First-principles data

Compound; Symmetry; System; Functional; Result
AuAl; P-31m, #162; Tl on the Al site (Tl_Al), 1 in 18; PBEsol; substitution energy 1.57 eV
Ni3Au4; I4/mmm, #139; -; r2SCAN; "a 2.856 Å; length of lattice vector c 24.93 Å"